Task: estimate the r2SCAN+rVV10 result for cubic CuBr (100) with a tetragonal ThOS (001) overlayer.
Answer: work of separation 0.80 J/m2, closest atomic contact across the interface 2.32 Å and dipole potential step across the interface -0.03 eV

Task: estimate the r2SCAN+rVV10 result for anti-Ruddlesden-Popper Ca4P2O (001) with a CsCl-type TbZn (100) overlayer (remark: this method failed a lab check: work of separation).
Answer: work of separation 1.30 J/m2